DFT results

r2SCAN+rVV10 predicts that a nanosheet of 1T-SnSSe (1 layer) has a reciprocal of the direction-averaged inverse hole effective mass of 0.383 m_0.

r2SCAN meta-GGA gives HfPtSSe3 (Cm) a reciprocal of the direction-averaged inverse hole effective mass of 0.542 m_0.

DFT-LDA predicts that ordered Sn0.5Ge0.5S0.25Se0.75 (Pm) has a reciprocal of the direction-averaged inverse hole effective mass of 0.402 m_0.

DFT-LDA gives ordered Ba0.5Sr0.5TiO3 (Fm-3m) (remark: doubtful) a reciprocal of the direction-averaged inverse hole effective mass of 1.098 m_0.

DFT-LDA predicts that ordered W0.25Mo0.75O3 (Cm) (remark: doubtful) has a reciprocal of the direction-averaged inverse hole effective mass of 1.687 m_0.

r2SCAN meta-GGA predicts that Y2Lu2S5O (C2) has a reciprocal of the direction-averaged inverse hole effective mass of 1.073 m_0 and an excess enthalpy over a mechanical mixture of R32 YLuO3 and R32 YLuS3 of 65.61 meV atom⁻¹.

DFT (PBEsol) predicts that Ga4YInAl4N10 (Pm) (remark: doubtful) has a reciprocal of the direction-averaged inverse hole effective mass of 0.807 m_0.

r2SCAN meta-GGA predicts that Pb2GeSiO8 (C2/m) (remark: doubtful) has a reciprocal of the direction-averaged inverse hole effective mass of 2.358 m_0.

r2SCAN meta-GGA predicts that ilmenite LiNbO3 has a reciprocal of the direction-averaged inverse hole effective mass of 1.819 m_0.

rev-vdW-DF2 gives ordered WTe1.5S0.5 (Cm) (remark: doubtful: two programs disagree under rev-vdW-DF2) a reciprocal of the direction-averaged inverse hole effective mass of 1.499 m_0.

DFT (PBE) predicts that H4NiPdS2O10 (P-1) (remark: doubtful) has a reciprocal of the direction-averaged inverse hole effective mass of 3.164 m_0.

DFT (PBEsol) predicts that YAl2InN4 (P2/m) has a reciprocal of the direction-averaged inverse hole effective mass of 0.547 m_0.

vdW-DF gives Ba2Sr3Ta2Nb2O15 (P3m1) a reciprocal of the direction-averaged inverse hole effective mass of 1.473 m_0.

r2SCAN meta-GGA gives ordered PbCd0.5Hg1.5SeTe2 (Cm) a reciprocal of the direction-averaged inverse hole effective mass of 0.565 m_0 and an excess enthalpy over a mechanical mixture of Cm PbCd2SeTe2 and Cm PbHg2SeTe2 of 3.352 meV atom⁻¹.

DFT (PBEsol) predicts that Ge2Hf3SiN8 (Pm) (remark: doubtful) has a reciprocal of the direction-averaged inverse hole effective mass of 1.447 m_0.

rev-vdW-DF2 predicts that GeSb2Se4 (R3m) (remark: doubtful: the gap is so narrow that the bands may be inverted) has a reciprocal of the direction-averaged inverse hole effective mass of 0.174 m_0.

r2SCAN+rVV10 gives a nanosheet of ordered In0.5Ga0.5S (R3m) (3 layers) a reciprocal of the direction-averaged inverse hole effective mass of 3.112 m_0.

DFT (PBEsol) predicts that InAlO3 (R3c) has a reciprocal of the direction-averaged inverse hole effective mass of 2.707 m_0, a VRH shear modulus G of 101.8 GPa, a Hill-averaged Young's modulus of 257.2 GPa, a stiffness matrix element C11 of 376.0 GPa and a stiffness matrix element C12 of 155.3 GPa.

LAK gives AlInB2O6 (R-3) a reciprocal of the direction-averaged inverse hole effective mass of 2.696 m_0 and an excess enthalpy over a mechanical mixture of R-3c InBO3 and R-3c AlBO3 of -8.203 meV atom⁻¹.

r2SCAN+D3(BJ) predicts that BiAsSb2S6 (Cm) has a reciprocal of the direction-averaged inverse hole effective mass of 1.177 m_0, a Γ-point frequency of the computational cell's topmost phonon branch of 350.5 cm^-1 and an excess enthalpy over a mechanical mixture of C2/m BiSbS3 and C2/m AsSbS3 of 5.748 meV atom⁻¹.

DFT (PBE) gives InAlZnO4 (Cm) a reciprocal of the direction-averaged inverse hole effective mass of 2.455 m_0.

DFT-LDA gives a nanosheet of Sb2SeTe2 (Pm) (2 layers) (remark: doubtful) a reciprocal of the direction-averaged inverse hole effective mass of 0.211 m_0.

DFT (PBE) gives cubic perovskite KZnF3 (remark: doubtful) a reciprocal of the direction-averaged inverse hole effective mass of 1.146 m_0.

DFT (PBE) predicts that TiSiN2O (Cm) has a reciprocal of the direction-averaged inverse hole effective mass of 1.375 m_0.

revPBE+D3(BJ) predicts that Ga2AlAs3 (Pm) has a reciprocal of the direction-averaged inverse hole effective mass of 0.135 m_0.

r2SCAN+D3(BJ) gives HfZr2Se6 (R-3) a reciprocal of the direction-averaged inverse hole effective mass of 0.547 m_0.

DFT (PBEsol) gives Zr2PbSiO8 (I-4m2) (remark: doubtful) a reciprocal of the direction-averaged inverse hole effective mass of 1.500 m_0.

DFT (PBE) gives BeCd2SSe2 (Imm2) (remark: doubtful) a reciprocal of the direction-averaged inverse hole effective mass of 0.308 m_0.

DFT-LDA gives β-GaS (P6_3/mmc) a reciprocal of the direction-averaged inverse hole effective mass of 0.359 m_0.

DFT (PBE) predicts that Mg3Cd3Zn6Se8S4 (Cm) has a reciprocal of the direction-averaged inverse hole effective mass of 0.410 m_0.

PW91 gives Cd4SeS2Te (Pm) a reciprocal of the direction-averaged inverse hole effective mass of 0.500 m_0.

DFT (PBEsol) predicts that Li3Al2GaO6 (C2/m) (remark: doubtful) has a reciprocal of the direction-averaged inverse hole effective mass of 1.019 m_0.